Calculated properties

r2SCAN+D4 run on IrSeI in P63mc finished: formation energy = -0.18 eV/atom
r2SCAN+rVV10 run on triclinic BrCl5Cu in No. 2 finished: formation energy = -0.33 eV/atom
r2SCAN+U run on tetragonal F6FePdTl2 in No. 123 finished: formation energy = -2.00 eV/atom
r2SCAN+rVV10 run on Tl2LuYTe4 in I-42m finished: formation energy = -0.98 eV/atom
r2SCAN+D4 run on monoclinic hypochlorous acid (HClO) in No. 9 finished: formation energy = -0.42 eV/atom
DFT-r2SCAN run on trigonal Ba12Ni2Sn5 in No. 143, no spin finished: formation energy = -0.54 eV/atom
DFT-r2SCAN run on tetragonal Cd2Pd2U in No. 139 finished: formation energy = -0.34 eV/atom
r2SCAN+rVV10 run on hexagonal AgBaSi in No. 187 finished: formation energy = -0.33 eV/atom
DFT-r2SCAN run on monoclinic Fe7O10 in No. 12 finished: formation energy = -1.59 eV/atom
DFT-r2SCAN run on monoclinic magnesium pyrovanadate (Mg2V2O7) in No. 12 finished: formation energy = -2.77 eV/atom; vs observed: Mg2V2O7 (triclinic, P-1): formation enthalpy = -2835.9 kJ/mol (298 K)
r2SCAN+rVV10 run on trigonal Ca5Ga2Ni13 in No. 164 finished: formation energy = -0.14 eV/atom
r2SCAN+rVV10 run on orthorhombic HfO5TeZr2 in No. 59 finished: formation energy = -3.32 eV/atom
r2SCAN+rVV10 run on FeTc2O8 in C2/m finished: formation energy = -1.52 eV/atom
r2SCANh run on hexagonal BaLiSb in No. 194 finished: formation energy = -1.19 eV/atom
DFT-r2SCAN run on orthorhombic H3LuNi in No. 63 finished: formation energy = -0.55 eV/atom
DFT-PBE run on Pu2RuCd in P4/mmm finished: formation energy = -0.12 eV/atom
r2SCAN+rVV10 run on Mg3MnO4 in Pmn21 finished: formation energy = -2.63 eV/atom
r2SCAN+rVV10 run on orthorhombic thallium magnesium trichloride (TlMgCl3) in No. 62 finished: formation energy = -1.84 eV/atom
DFT-r2SCAN run on MgHgSiTe4 in I-4, no spin finished: formation energy = -0.39 eV/atom
r2SCAN+rVV10 run on tetragonal sulfur(II) bromide (SBr2) in No. 122 finished: formation energy = 0.07 eV/atom
r2SCAN+U run on TiWO4 in I41md finished: formation energy = -2.63 eV/atom
DFT-r2SCAN run on cubic Ru2Y in No. 227 finished: formation energy = -0.29 eV/atom
r2SCAN+rVV10 run on hexagonal H3ScTe3Y2 in No. 189 finished: formation energy = -1.26 eV/atom
DFT-r2SCAN run on tetragonal F4PbPd in No. 140 finished: formation energy = -2.00 eV/atom